{"formula": "Li13Sn5", "sg": "P-3m1, No. 164", "case": "r2SCAN structure", "xc": "hybrid DFT (HSE06)", "product ρλ of resistivity and mean free path (constant mean free path, along a) [×10⁻¹⁶ Ω m²]": 21.0, "product ρλ of resistivity and mean free path (constant mean free path, along c) [×10⁻¹⁶ Ω m²]": 45.2, "product ρλ of resistivity and mean free path (constant mean free path, from the conductivity's mean over directions) [×10⁻¹⁶ Ω m²]": 25.6}
{"formula": "the gas-phase dissociative ionization e⁻ + SiF3(dmp) → SiF3⁺ + dmp + 2 e⁻", "case": "dmp: 3-dimethylaminopropyl", "xc": "r2SCAN-D4//ωB97X-D3(BJ)", "remark": "not checked against measurements", "thermochemical threshold energy at 0 K [eV]": 13.32}
{"formula": "Ru(acac)2(CO)2 adsorbed on Al-terminated RuAl(100) precovered with 1.9 acac per nm²", "case": "1.61 nm² cell, acac: acetylacetonate", "xc": "optB88-vdW//rev-vdW-DF2", "remark": "the same calculation in rev-vdW-DF2 missed its lab check on clean surfaces", "adsorption energy (negative if bound) [eV]": -3.77, "change in adsorption energy from the clean surface (positive if weaker) [eV]": 0.51}
{"formula": "Sb-doped wurtzite GaN with Sb on 4.17% of cation sites", "case": "stress-free, one quasi-random Ga46Sb2N48 cell", "xc": "DFT (PBEsol)", "remark": "not checked against measurements", "static permittivity perpendicular to c (at fixed strain)": 12.75, "static permittivity along c (at fixed strain)": 14.19}